Calculated properties

At the r²SCAN level, Ge3 La1 Mn1 (Cmmm, orthorhombic) shows a quadrupole coupling size (Mn) of 23.5 MHz and a highest NQR line (Mn) of 7.06 MHz.
At the r²SCAN level, Al1 Mn1 V1 (P4/nmm, tetragonal) shows a reflectance (450 nm) of 55 %, a reflectance (550 nm) of 53 %, a reflectance (633 nm) of 53 % and a reflectance (650 nm) of 52 %.
At the r2SCAN+U shifted to the HSE06 gap level, Mn7SiO12 (I41/acd) shows a refractive index at long wavelengths of 2.40, an electronic permittivity of 5.74, a refractive index at 589 nm of 2.46, a birefringence at long wavelengths of 0.060, a birefringence at 589 nm of 0.317 and an onset of direct absorption at 1 per μm of 1.64 eV.
According to r²SCAN, Zr3CoAl3Si2 (P-62m) has an energy of formation of -0.71 eV per atom.
According to r²SCAN, P1 Pa1 Se1 (I4/mmm, tetragonal) has a volume of 21.3 Å³ per atom.
According to r²SCAN, Ge1 Ni1 Si1 Zr2 (C2/m, monoclinic) has a mean Bader basin volume (Zr) of 14.8 Å³, a mean Bader basin volume (Ni) of 14.4 Å³, a mean Bader basin volume (Ge) of 17.7 Å³ and a mean Bader basin volume (Si) of 20.5 Å³.
According to r2SCAN+rVV10, C18H18BNO (P-1, triclinic) has an electrons per atom (filled shells, O 2p) of 4.1, a band centre from the valence band top (filled shells, O 2p) of -5.58 eV, an electrons per atom (filled shells, N 2p) of 3.1 and a band centre from the valence band top (filled shells, N 2p) of -6.19 eV.
According to r²SCAN, Co1 Rh3 (Imm2, orthorhombic) has a plasma frequency of 5.67 eV, a rms Fermi velocity of 3.95 ×10⁵ m/s, a resistivity times mean free path of 6.63 ×10⁻¹⁶ Ω m², a lowest plasma frequency of 5.00 eV, a highest plasma frequency of 6.43 eV and a resistivity times mean free path along best axis of 5.48 ×10⁻¹⁶ Ω m².
According to r²SCAN, Hf2 Ni3 Rh3 (Pmmm, orthorhombic) has a site moments (Hf) of -0.08 μB.
At the r²SCAN level, Cu1 Ga2 Ni1 Rh4 (P4/mmm, tetragonal) shows a magnetisation of 0.27 T and a spin polarisation at Fermi level of -11 %.
At the r²SCAN level, Ti2Mn2RhIrGe2 (P-4m2) shows a mean Bader basin volume (Ti) of 8.9 Å³, a mean Bader basin volume (Mn) of 12.0 Å³, a mean Bader basin volume (Rh) of 17.3 Å³, a mean Bader basin volume (Ir) of 19.5 Å³ and a mean Bader basin volume (Ge) of 13.6 Å³.
According to r²SCAN, Au1 Si4 Ti4 (C2/m, monoclinic) has an energy of formation of -0.66 eV per atom.